| crystal | symmetry | case | method | result |
|---|---|---|---|---|
| zinc silicon nitride | No. 156 | - | r2SCAN+D3(BJ) | volume 10.3 Å³ per atom |
| cadmium zinc telluride Cd2ZnTe3 | No. 156 | (11-20) surface, film thickness 9.2 Å | PBE | mean distance to the nearest neighbour 2.732 Å; distance between the film's outermost nuclei 7.578 Å; shortest distance between two atoms 2.628 Å |